DFT results

| Formula | Symmetry | System | Theory | Result |
|---|---|---|---|---|
| AlInScN3 | P2/m | - | r²SCAN | lattice constant a 5.427 Å; lattice constant b 3.129 Å; lattice constant c 7.666 Å |
| SnCd4S3Te2 | Cm | neutral vacancy on the cadmium sublattice (V(Cd)) (site 2 of 4), 30-atom cell | r²SCAN+SOC | density of states within about 0.4 eV of the Fermi level 0.190 states/eV per atom |